When Ru₂ZrGe (P4/mmm) is calculated with DFT (r2SCAN) (remark: doubtful: the cell and its end members may not have kept one structure), the energy relative to the composition-weighted average of RuGe and RuZr in their Pm-3m forms is -121.4 meV/atom.